[Stillinger-Weber (force field)] ZnCdSSe (space group Cm, monoclinic), -1% (001) biaxial strain: elastic strain energy = 1.816 meV atom⁻¹, direction-averaged in-plane stress σ_ip (positive for tension) = -1.232 GPa
[GGA-PBEsol] rhodium silicide (RhSi) (space group P2₁/c, monoclinic): near-Fermi-level density of states (DOS, window half-width ≈ 0.2 eV) = 0.089 states/eV per atom